Within r2SCAN, an In atom (neighbours O at 2.08, 2.11, 2.13 and 2.18 Å; H at 1.84 Å; nearest metal Zn at 3.27 Å; 1.84 Å from the defect) at an O vacancy holding one H (charge -1; as H on metal; the missing O was bonded to 4 In; nearest metals In at 1.9 Å, In at 2.1 Å, In at 2.4 Å, In at 2.9 Å and Ga at 3.5 Å) in amorphous In-Ga-Zn oxide (In:Ga:Zn = 3:2:1) (remark: not checked against measurements; a learned potential made the glass; it may ionize in a larger cell; metals trap two of the electrons, and in HSE06 such forms are almost never as stable as charge +1; without the cell's charged background, about 0.2 eV higher per unit of positive charge; with the core hole its sign may differ) is found to have an initial-state In 1s binding-energy shift (relative to its element's mean in the defect-free film) of 0.04 eV and an initial-state In 1s binding-energy shift (relative to the same atom without the defect) of 0.17 eV.